Computed values

compound, symmetry, case, method, remark, result
AsLa2Te, "P4/mmm, no. 123", -, N12, -, cell volume per atom 30.6 Å³/atom
CuHfTa, "P4/nmm, no. 129", -, GGA-PBEsol, -, lowest zone-centre optic mode frequency (negative when imaginary) 71.88 cm-1
Mg3O2Se, "Cmc21, no. 36", -, GGA-PBEsol, -, cell volume per atom 15.2 Å³/atom
B2Cr3V, "Fmm2, no. 42", -, r²SCAN, -, cell volume per atom 9.5 Å³/atom
PtZr3SSe7, P3m1, -, rVV10, doubtful: the gap is so narrow that the bands may be crossed or inverted, theoretical E_gap 0.03 eV
Cd4Cu4As3P, I4mm, on the lattice of Mg4Cu4As3P, HISS, -, theoretical E_gap 0.00 eV
Br6In2KY, "R3, no. 146", -, HSE, without LO-TO splitting, highest-frequency Γ mode without LO–TO splitting 180 cm-1
CdS3Sn, "R-3, no. 148", -, r2SCAN+SOC, -, hole conductivity effective mass (directional harmonic mean) 0.805 m₀
HfPt2Sr, "Cmmm, no. 65", -, PET-OMat-S (machine-learned potential), -, cell volume per atom 21.8 Å³/atom
AsBNb2, "P63/mmc, no. 194", -, WC, -, density of states within about 0.2 eV of the Fermi energy 0.301 states/eV per atom
AgAlCuPt, "Pmmm, no. 47", -, optB88-vdW, -, E_form -0.35 eV atom⁻¹
AlBP2, "Pmn21, no. 31", -, r²SCAN, -, longest B–neighbour distance in the first coordination sphere 2.083 Å